compound, symmetry, system, method, result
AlGaN2, P3m1, -, SCAN, mean electron effective mass 0.24 electron masses
Cu3SbS4, P-43m, on the lattice of Cu3AsS4, TM, density of states within about 0.2 eV of the Fermi level 0.182 states/eV per atom